Simulation summary

We ran r²SCAN on Ni$_4$InSi in Pmc2$_1$, No. 26 and found that its colour CIELAB (L*) is 78, its colour CIELAB (a*) is 1, its colour CIELAB (b*) is 8 and its colour CIELAB (C*) is 8.

When Sr2Ir4GaSn3 in P-4m2 is calculated with r²SCAN, the colour CIELAB (L*) is 79, the colour CIELAB (a*) is -1, the colour CIELAB (b*) is 2 and the colour CIELAB (C*) is 2.